Calculated properties

formula & space group & functional & result \\
\hline
AgRuO₃ & Pmmm, no. 47 & DFT-r2SCAN & mean Bader basin volume (Ag) 17.1 Å³; mean Bader basin volume (Ru) 10.2 Å³; mean Bader basin volume (O) 10.9 Å³ \\
SrRh₄P₂ & P4₂/mnm, no. 136 & DFT-r2SCAN & mean Bader basin volume (Sr) 15.6 Å³; mean Bader basin volume (Rh) 15.9 Å³; mean Bader basin volume (P) 14.9 Å³ \\